Crystal, Symmetry, System, Method, Remark, Result
interstitial Li in fluorinated silica glass (SiOF) containing 7% F, -, "q = +1, ensemble mean over amorphous models, lowest-energy site in each", r2SCAN, the glass is a bond-switching model, electrons lost by Li according to Bader charge analysis 0.93 e; total magnetic moment 0 Bohr magnetons
gaseous SiCl2I⁻, -, "singlet, anion of: dichloroiodosilyl radical", ωB97X-D3(BJ), -, Si–Cl distance (center to ligand) 2.174 Å; d(Si–I) 2.600 Å; bond angle ∠(Cl–Si–Cl) 97 °; angle between the Si–Cl and Si–I bonds 97 °
gaseous SbO2Br, -, name: bromodioxoantimony, PBE0-D3(BJ)//ωB97X-D3(BJ), not checked against measurements, vertical ionisation energy (VIE) 11.04 eV; AIE 10.56 eV; E(neutral) − E(anion) with both at the neutral equilibrium geometry 2.10 eV; adiabatic electron affinity (EA_a) 3.48 eV; first VDE of the corresponding monoanion 4.12 eV
β-trisilicon tetranitride, P63/m, "O interstitial (O_i), charge +1, spin 1/2, about C1 symmetry, nucleus: Si with 4 N at 1.69 to 1.80 Å, 1.8 Å from the atom with the most spin, the higher in isotropic coupling's size of 2 such", r²SCAN on HSE06 geometries, the isotropic part lacks core polarization, ²⁹Si isotropic hyperfine coupling constant 19.7 MHz; axial spin-dipolar term b of the ²⁹Si A-tensor (A∥ = a_iso + 2b) -0.29 MHz
alpha-aluminum(III) oxide, R-3c, "defect pair of Cl replacing O and an O-site vacancy (Cl_O–V_O), charge 0, spin 1/2, about C1 symmetry, nucleus: Cl with 4 Al at 2.17 to 2.33 Å, part of the defect, 2.27 Å from the atom with the most spin", HSE06, -, ³⁵Cl quadrupole coupling constant 15.0 MHz; electric field gradient asymmetry parameter 0.50; N↑ − N↓ in the atom's Voronoi cell 0.019 electrons; PAW-sphere s spin population of the atom 0.002 electrons; Np↑ − Np↓ in the atom's PAW sphere 0.002 electrons; atomic d spin population ρd (PAW sphere) 0.006 electrons
Cl substituting for Si at the coincidence interface of tetragonal MoSi2(110) with N-terminated TiN(111), -, "one impurity atom per 0.71 nm², near-coincidence match of 4:9 surface cells, in-plane rotation 0.1°, misfit accommodated by straining TiN 0.9% and 0.6%", r2SCAN, "this method missed its lab check; an idealized interface, with no sites tried inside the TiN; the fracture surfaces are metastable", "Rice-Wang embrittlement energy per solute atom, signed negative for embrittlers and positive for cohesion enhancers, solute ending up on the TiN fracture surface -0.90 eV; ΔW_sep (solute on the TiN fracture surface) -0.20 J m-2"
gaseous WCl5, -, partial pressure 10 Pa in 100 Pa of N2, unimolecular rate theory on r²SCAN-D4//PBE0-D3(BJ), the same calculation in ωB97M-V missed its lab check on main-group rates; spin-orbit coupling is treated only roughly, common logarithm of the upper bound to the total one-step unimolecular thermal decomposition rate in s⁻¹ at 100 °C -22.4; common logarithm of the upper bound to the total one-step unimolecular thermal decomposition rate in s⁻¹ at 200 °C -14.1; common logarithm of the upper bound to the total one-step unimolecular thermal decomposition rate in s⁻¹ at 300 °C -8.8; common logarithm of the upper bound to the total one-step unimolecular thermal decomposition rate in s⁻¹ at 400 °C -5.2; temperature giving an upper bound of 0.01 s⁻¹ on the total first-order rate constant for one-step unimolecular decomposition 530 °C
F-terminated m-HfO2(-111) (18.3 F nm⁻²), -, "reaction Hf* + 4 F* + CH3CN(g) → Hf vacancy + HfF4(CH3CN)(g) at a top Hf atom (originally bonded to already come out onto the surface, 6.3 Å from its site, and has 6 F), surface: rebuilt, cell area: 1.31 nm²", ωB97M-V//r²SCAN+rVV10, "not checked against measurements; the surface has many rebuilt forms, and lower ones may exist; the surface is metastable, as it has a lower form", overall reaction energy per atom removed 2.12 eV
α-cristobalite SiO2(101) with 4.9 single silanols per nm², -, "O atom (in a molecule with no bond to the surface; bonded to C and Hf; accepting an H bond from O) of intact adsorbed Hf(MeCp)2Me(OMe), coverage 0.61 per nm²", r²SCAN on r²SCAN+rVV10 geometries, -, atoms-in-molecules (AIM) charge on O in the ground state -1.21 e; Bader charge of O with the core hole (hole charge included) -0.71 e; adsorbate Bader electron gain in the core-hole state (overstates charge transfer) 0.08
aqueous reaction with reactants NH2OH and GeH2(SiH3)2 and products GeH2(ONH2)(SiH3) and SiH4, -, "1 mol dm⁻³ in pure water, undissociated forms, no explicit solvent", ωB97M-V/SMD//B3LYP-D4, checked against only a few measurements, ΔG_rxn at 25 °C 3.6 kJ/mol; ΔE_rxn (electronic) 10.3 kJ/mol
single Zn_Al defect 4.0 Å beneath the Al-terminated Al3Ta(110) surface, -, -, BEEF-vdW on rescaled rev-vdW-DF2 geometries, the same calculation in rev-vdW-DF2 missed its lab check on pure metals, "substitutional formation energy E_form (Zn supplied by solid zinc, Al removed to solid aluminum) 0.38 eV"
amorphous In2O3, -, "In atom (with a share of the trapped electrons; neighbours O at 2.06, 2.06 and 2.09 Å; nearest metal In at 3.23 Å; 2.96 Å from the defect) at interstitial H (charge -1; as a hydroxyl; nearest metals In at 2.6 Å, In at 2.6 Å, In at 2.8 Å, In at 2.9 Å and In at 3.0 Å)", HSE06 on r²SCAN geometries, "such values missed their lab check, which had only other elements; a learned potential made the glass; it may ionize in a larger cell; metals trap two of the electrons, and in HSE06 such forms are almost never as stable as charge +1; includes a lasting rearrangement of the glass", ¹¹⁵In nuclear quadrupole coupling constant (C_Q) 250 MHz; quadrupolar asymmetry parameter ηQ 0.62